Computed values

At the Stillinger-Weber (force field) level, Hg2ZnS2Se (Imm2) shows a softest optical mode frequency at q = 0 (negative if unstable) of 68.25 cm⁻¹.
At the MEAM (force field) level, B2 NiAl (Pm-3m) (+4.5% shear strain between [110] and [001]) shows a strain energy E<sub>s</sub> of 9.317 meV per atom and a σ<sub>shear</sub> of 5.616 GPa.